Within HSE06 on r²SCAN geometries, a Zn atom (bonded to 4 O; 2.54 Å from the defect) at interstitial H (charge -1; as a hydroxyl; nearest metals Zn at 2.2 Å, Zn at 2.4 Å, Zn at 2.5 Å, Zn at 2.5 Å and Zn at 2.6 Å) in amorphous oxide of In and Zn in the atomic ratio 1:2 (remark: such values missed their lab check; a learned potential made the glass; it may ionize in a larger cell; metals trap two of the electrons, and in HSE06 such forms are almost never as stable as charge +1; includes a lasting rearrangement of the glass) is found to have a quadrupole coupling C_Q of ⁶⁷Zn of 19.7 MHz.

Within LAK on r²SCAN geometries, a Zn atom (bonded to 4 O; 3.35 Å from the defect) at an O vacancy holding one H (charge -1; as H on metal; the missing O was bonded to 3 Ga; nearest metals Ga at 1.5 Å, Ga at 1.5 Å, Ga at 1.8 Å, Ga at 3.3 Å and Ga at 3.5 Å) in amorphous oxide of Ga and Zn in the atomic ratio 5:1 (remark: such values missed their lab check; a learned potential made the glass; metals trap two of the electrons) is found to have a quadrupole coupling C_Q of ⁶⁷Zn of 13.4 MHz.

Within DFT-r2SCAN, a Zn atom (bonded to 4 O; 2.85 Å from the defect) at an O vacancy with one H 2.2 Å away (charge -1; as H on metal; the missing O was bonded to 2 Ga and 1 Zn; the metals nearest to the vacant site are Ga at 1.6 Å, Zn at 1.7 Å, Ga at 2.7 Å, Zn at 3.1 Å and Zn at 3.2 Å) in amorphous 1:1:2 indium-gallium-zinc oxide (remark: such values missed their lab check; a learned potential made the glass; metals trap two of the electrons, and in HSE06 such forms are almost never as stable as charge +1; includes a lasting rearrangement of the glass) is found to have a quadrupole coupling C_Q of ⁶⁷Zn of -24.7 MHz and a field-gradient asymmetry η of 0.56.

Within LAK on r²SCAN geometries, a Zn atom (bonded to 4 O; 2.96 Å from the defect) at an O vacancy (charge 0; the missing O was bonded to 1 In and 3 Zn; nearest metals Zn at 1.5 Å, Zn at 1.5 Å, In at 2.1 Å, Zn at 2.5 Å and Zn at 3.0 Å) in amorphous oxide of In and Zn in the atomic ratio 1:3 (remark: such values missed their lab check; a learned potential made the glass; it may ionize in a larger cell) is found to have a quadrupole coupling C_Q of ⁶⁷Zn of 32.7 MHz.

Within DFT-r2SCAN, a Zn atom (bonded to 4 O; 3.90 Å from the defect) at an O vacancy with one H 3.9 Å away (charge -1; as H on metal; the missing O was bonded to 1 Ga and 3 Zn; the metals nearest to the vacant site are Ga at 1.6 Å, Zn at 1.6 Å, Ga at 2.0 Å, Ga at 3.2 Å and Ga at 3.3 Å) in amorphous In-Ga-Zn oxide (In:Ga:Zn = 1:3:2) (remark: such values missed their lab check; a learned potential made the glass; it may ionize in a larger cell; metals trap two of the electrons, and in HSE06 such forms are almost never as stable as charge +1) is found to have a quadrupole coupling C_Q of ⁶⁷Zn of 24.4 MHz and a field-gradient asymmetry η of 0.20.

Within LAK on r²SCAN geometries, a Zn atom (bonded to 4 O; 3.43 Å from the defect) at interstitial H (charge -1; as H on metal; nearest metals Zn at 1.6 Å, Zn at 1.7 Å, Ga at 2.8 Å, Ga at 3.3 Å and Zn at 3.4 Å) in amorphous oxide of Ga and Zn in the atomic ratio 1:1 (remark: such values missed their lab check; a learned potential made the glass; usually not the lowest form at this charge; includes a lasting rearrangement of the glass; the sign means little, as η is near 1) is found to have a quadrupole coupling C_Q of ⁶⁷Zn of -11.9 MHz.

A Zn atom (bonded to 4 O; 2.48 Å from the defect) at interstitial H (charge -1; as a hydroxyl; nearest metals Zn at 2.3 Å, Zn at 2.3 Å, Zn at 2.5 Å, Zn at 2.6 Å and Zn at 2.8 Å) in amorphous In-Ga-Zn oxide (In:Ga:Zn = 2:1:3) was studied in DFT-r2SCAN (remark: such values missed their lab check; a learned potential made the glass; metals trap two of the electrons, and in HSE06 such forms are almost never as stable as charge +1; includes a lasting rearrangement of the glass; the sign means little, as η is near 1), where its quadrupole coupling C_Q of ⁶⁷Zn equals 17.4 MHz and its field-gradient asymmetry η equals 0.92.

Within LAK on r²SCAN geometries, a Zn atom (bonded to 4 O and 1 H; to 4 O without the defect; 1.76 Å from the defect) at an O vacancy with one H 2.3 Å away (charge -1; as H on metal; the missing O was bonded to 2 Ga and 1 Zn; the metals nearest to the vacant site are Ga at 1.6 Å, Ga at 1.8 Å, Zn at 2.5 Å, Zn at 2.9 Å and Zn at 3.3 Å) in amorphous oxide of Ga and Zn in the atomic ratio 1:5 (remark: such values missed their lab check; a learned potential made the glass; metals trap two of the electrons, and in HSE06 such forms are almost never as stable as charge +1; the sign means little, as η is near 1) is found to have a quadrupole coupling C_Q of ⁶⁷Zn of 15.7 MHz.

Within HSE06 on r²SCAN geometries, a Zn atom (bonded to 4 O; 2.68 Å from the defect) at an O vacancy holding one H (charge +1; as H on metal; the missing O was bonded to 1 In, 1 Ga and 1 Zn; nearest metals Ga at 1.9 Å, Zn at 2.2 Å, Zn at 2.7 Å, In at 3.0 Å and Ga at 3.7 Å) in amorphous 2:1:2 indium-gallium-zinc oxide (remark: such values missed their lab check; a learned potential made the glass) is found to have a quadrupole coupling C_Q of ⁶⁷Zn of 20.9 MHz.

A Zn atom (with a share of the trapped electrons; neighbours O at 1.94, 2.02 and 2.11 Å; nearest metal Ga at 2.58 Å; 1.56 Å from the defect) at an O vacancy with one H 2.3 Å away (charge -1; as H on metal; the missing O was bonded to 1 In and 2 Ga; the metals nearest to the vacant site are Ga at 1.5 Å, Zn at 1.6 Å, Zn at 2.3 Å, Ga at 2.5 Å and Ga at 3.0 Å) in am-InGaZnO$_4$ was studied in HSE06 on r²SCAN geometries (remark: such values missed their lab check; a learned potential made the glass; metals trap two of the electrons, and in HSE06 such forms are almost never as stable as charge +1), where its quadrupole coupling C_Q of ⁶⁷Zn equals -16.2 MHz and its field-gradient asymmetry η equals 0.80.

A Zn atom (bonded to 5 O; to 4 O without the defect; 3.74 Å from the defect) at interstitial H (charge -1; as a hydroxyl; nearest metals Ga at 2.3 Å, Zn at 2.4 Å, Zn at 2.6 Å, Zn at 2.7 Å and Zn at 3.0 Å) in amorphous Ga-Zn oxide (Ga:Zn = 1:2) was studied in HSE06 on r²SCAN geometries (remark: such values missed their lab check; a learned potential made the glass; metals trap two of the electrons, and in HSE06 such forms are almost never as stable as charge +1; includes a lasting rearrangement of the glass), where its quadrupole coupling C_Q of ⁶⁷Zn equals 14.0 MHz.

A Zn atom (bonded to 4 O at 1.90 to 2.00 Å) in amorphous In-Ga-Zn oxide (In:Ga:Zn = 1:1:4) (defect-free, quenched sample 5) was studied in DFT-r2SCAN (remark: such values missed their lab check; a learned potential made the glass; the sign means little, as η is near 1), where its quadrupole coupling C_Q of ⁶⁷Zn equals -17.1 MHz and its field-gradient asymmetry η equals 0.98.

Within HSE06 on r²SCAN geometries, a Zn atom (bonded to 4 O at 1.92 to 2.02 Å) in amorphous In-Ga-Zn oxide (In:Ga:Zn = 1:3:6) (defect-free, quenched sample 5) (remark: such values missed their lab check; a learned potential made the glass) is found to have a quadrupole coupling C_Q of ⁶⁷Zn of 23.9 MHz.

Within HSE06 on r²SCAN geometries, a Zn atom (neighbours O at 1.86, 1.87 and 1.97 Å; nearest metal Zn at 2.91 Å; 2.49 Å from the defect) at an O vacancy (charge +2; the missing O was bonded to 4 Zn; nearest metals Zn at 1.9 Å, Zn at 2.2 Å, Zn at 2.5 Å, Zn at 2.5 Å and Zn at 3.3 Å) in amorphous oxide of In and Zn in the atomic ratio 1:5 (remark: such values missed their lab check; a learned potential made the glass) is found to have a quadrupole coupling C_Q of ⁶⁷Zn of 52.7 MHz and a field-gradient asymmetry η of 0.55.

A Zn atom (bonded to 4 O; 3.65 Å from the defect) at an O vacancy (charge +2; the missing O was bonded to 1 In, 1 Ga and 1 Zn; nearest metals Ga at 1.8 Å, Zn at 2.1 Å, In at 2.4 Å, Zn at 3.3 Å and In at 3.4 Å) in amorphous 5:1:3 indium-gallium-zinc oxide was studied in LAK on r²SCAN geometries (remark: such values missed their lab check; a learned potential made the glass), where its quadrupole coupling C_Q of ⁶⁷Zn equals -29.9 MHz.

Within DFT-r2SCAN, a Zn atom (neighbours O at 1.93, 1.95 and 2.07 Å; H at 1.68 Å; nearest metal Ga at 3.03 Å; 1.68 Å from the defect) at an O vacancy holding one H (charge -1; as H on metal; the missing O was bonded to 2 In, 1 Ga and 1 Zn; nearest metals In at 1.7 Å, Ga at 1.8 Å, Zn at 2.3 Å, In at 2.5 Å and Zn at 3.8 Å) in amorphous 4:1:1 indium-gallium-zinc oxide (remark: such values missed their lab check; a learned potential made the glass; metals trap two of the electrons, and in HSE06 such forms are almost never as stable as charge +1) is found to have a quadrupole coupling C_Q of ⁶⁷Zn of -22.3 MHz and a field-gradient asymmetry η of 0.29.